compound, system, theory, remark, result
"TiN(111), with a full layer of O in the places of the next N, and H on one O in three", "surface Ti atom (bonded to 3 O, and to O of the adsorbate; 0.6 Å above the adsorbate-free surface's top heavy atom) beside intact adsorbed OH, coverage 1.08 per nm²", RPBE ΔSCF on r2SCAN+rVV10 geometries, "its lab check passed, but had no case like this; an idealized termination; at best metastable, as a reacted form is lower; a bond of the surface opens", core-level Ti 2p3/2 binding-energy shift (relative to the substrate's own line) 1.15 eV
bare C54-TiSi2(001), surface Ti atom (bonded to 10 Si; 2.2 Å below the surface's top heavy atom; one of 4 alike), r2SCAN ΔSCF on r2SCAN+rVV10 geometries, "its lab check passed, but had no case like this; the thin slab distorts; the surface is metastable, as it has a lower form", core-level Ti 2p3/2 binding-energy shift (relative to the substrate's own line) 0.00 eV; initial-state part of the Ti 2p3/2 shift (relative to the substrate's own line) 0.05 eV; final-state (screening) part of the Ti 2p3/2 shift (relative to the substrate's own line) -0.05 eV